First-principles data

According to LDA, a film, in (11-20) orientation, of ScYRb2S4 (≈8 Å thick, Rb → Na substitution at the outermost Rb sites) has an IP of 4.61 eV.

According to r2SCAN+D3(BJ), a 2D form of CaPS3 (space group R-3) (4 layers thick) has an IP of 7.05 eV.

According to HSE06, a 2D form of ordered ZrSe0.5Te1.5 has an IP of 5.04 eV.

At the vdW-DF-cx level, the (100) face of PbKF2Br (space group Cmcm) (8.9 Å thin film) shows an IP of 5.99 eV.

At the LDA level, a neutral missing sulfur atom (V_{S}) (site 4 of 4) in a sheet of PtHf3S8 (supercell size: 36 atoms) (remark: doubtful) shows an IP of 6.30 eV.

According to HSE06, the (001) face of ZnSb2 (space group P21/c) (4.3 Å thin film) has an IP of 5.21 eV.

According to r2SCAN, the (10-10) face of alpha-UO3 (space group P-3m1) (9.8 Å thin film) has an IP of 7.63 eV.

At the sX-LDA level, the (100) surface of BeZn4S5 (space group I-4m2) (5.6 Å film) shows an IP of 6.71 eV.

According to r2SCAN, the (010) face of Al3Ga2AsSb4 (space group Cm) (8.6 Å thin film) has an IP of 5.07 eV.

According to HSE06, the (001) face of NbGdO4 (space group P2/c) (10.6 Å thin film) has an IP of 8.15 eV.

At the TASK level, the (100) face of AgYSe2 (space group P-421m) (6.6 Å thin film) shows an IP of 6.52 eV.

According to r2SCAN, the (100) face of ordered Hg0.5Zn0.5Te (space group Pmn21) (4.4 Å thin film) has an IP of 5.44 eV.

At the HISS level, the (100) face of ordered ZnS0.8Te0.2 (space group I-4) (8.7 Å thin film) shows an IP of 6.57 eV.

According to TASK, the (11-20) face of ScRbTe2 (space group R-3m) (10.6 Å thin film) has an IP of 4.13 eV.

At the PBEsol level, the (010) surface of InAl3P2As2 (space group Cm) (8.0 Å film) shows an IP of 5.49 eV.

According to PBEsol, the (010) face of AlGaBAs3 (space group Cm) (9.4 Å thin film) has an IP of 5.08 eV.